r2SCAN meta-GGA run on HfTi5N6 (C2/m), (100) surface, 6.5 Å film finished: surface energy = 1.73 J/m2
WC run on AlGa2Li3OS5 (Cm) finished: volume = 15.1 Å³/atom
r2SCAN meta-GGA run on (1 0 0)-oriented O4TiV surface (P-421m), d_slab = 6.8 Å finished: largest spin moment on one atom = 1.558 μB
GGA-PBEsol run on (0001)-oriented scandium(III) oxide surface (R-3c), d_slab = 4.8 Å finished: ionization energy = 3.78 eV
DFT-LDA run on antifluorite K2Se (Fm-3m), (111) surface, 8.6 Å film finished: surface energy = 0.22 J/m2
GGA-PBEsol run on K2CaC2O6 (R-3m), Al substituting for C, 25% Al (remark: doubtful: the moment doesn't fit the electron count, so bands are partly filled on this k-mesh) finished: net spin moment of the cell = 0.774 μB, largest spin moment on one atom = 0.214 μB
GGA-PBEsol run on ordered Al0.5Ga1.5O3 (Cm) finished: energy of mixing from Ga2O3 and Al2O3 in the C2/m structure = -3.955 meV/atom
GGA-PBEsol run on (10-10)-oriented Al2CNTi4 surface (P-3m1), d_slab = 5.2 Å finished: density of states within about 0.2 eV of the Fermi level = 0.812 states/eV per atom
RPBE run on (1 0 0)-oriented β-gallia surface (C2/m), d_slab = 12.1 Å finished: ionization energy = 6.86 eV
HSEsol run on Cd2In2NO7Sc2 (R3m), two solute atoms far from each other finished: calculated gap between filled and empty levels = 0.000 eV, net spin moment of the cell = 2 μB, largest spin moment on one atom = 0.639 μB
GGA-PBEsol run on (0001)-oriented hcp metallic rhodium surface (P63/mmc), d_slab = 10.8 Å finished: density of states within about 0.2 eV of the Fermi level = 1.672 states/eV per atom
r2SCAN meta-GGA run on LaCo2Ge (R-3m), neutral La vacancy, 32-atom cell finished: density of states within about 0.4 eV of the Fermi level = 1.035 states/eV per atom
r2SCAN meta-GGA run on ordered Sn0.1Si0.9 (Cm), neutral tin-on-silicon antisite defect (SnSi) (site 6 of 9), 30-atom simulation cell finished: mean outward shift of the defect site's first shell of neighbours = 0.169 Å, largest shift of a host atom = 0.173 Å
DFT-LDA run on (1 0 0)-oriented ordered Ge0.25Si0.75 surface (C2/m), film thickness: 6.3 Å, termination: H finished: distance between the film's outermost nuclei other than H = 3.851 Å, shortest distance between two atoms other than H = 2.330 Å
PW91 run on Si11Sn (R3), neutral lithium interstitial defect (Li(i)), 48-atom simulation cell finished: calculated widest gap near the Fermi level = 0.304 eV, calculated gap between filled and empty levels = 0.000 eV
r2SCAN meta-GGA run on (11-20)-oriented C2Ge2Pb3Sn surface (P3m1), d_slab = 10.3 Å finished: density of states within about 0.2 eV of the Fermi level = 0.275 states/eV per atom
r2SCAN meta-GGA run on Br5ClK2W (I4mm) (remark: doubtful) finished: density of states within about 0.4 eV of the Fermi level = 0.773 states/eV per atom
GGA-PBEsol run on ordered Ba0.5Sr0.5Hf0.5Zr0.5O3 (P4/nmm) finished: density = 6.885 g/cm³, mean distance to the nearest neighbour = 2.232 Å, lattice constant a = 5.863 Å, lattice constant c = 8.290 Å, mean distance from Hf to its 6 nearest neighbours = 2.066 Å, mean distance from Zr to its 6 nearest neighbours = 2.079 Å
r2SCAN meta-GGA run on CNTa2 (P4/mmm) finished: volume = 10.9 Å³/atom
r2SCAN meta-GGA run on ordered Ba0.5Sr0.5Zr0.5Ti0.5O3 (P42/m), substitutional vanadium on the zirconium site, on 1 of 4 sublattice sites finished: net spin moment of the cell = 1 μB, largest spin moment on one atom = 0.748 μB
PET-MAD-S 1.6 (machine-learned potential) run on (1 0 0)-oriented GeSiTaTi surface (Pmn21), d_slab = 3.5 Å finished: surface energy = 1.79 J/m2
GGA-PBE run on Al2NP (P3m1), (11-20) surface, 5.2 Å film finished: calculated band gap = 1.44 eV
GGA-PBEsol run on copper diselenide (Pa-3), substitutional iron on the copper site (FeCu), on 1 of 8 sublattice sites (remark: doubtful) finished: substitution energy = -0.97 eV
GGA-PBEsol run on (11-20)-oriented NiAs-type CuSn surface, d_slab = 6.2 Å finished: mean distance to the nearest neighbour = 2.572 Å, distance between the film's outermost nuclei = 4.097 Å, shortest distance between two atoms = 2.494 Å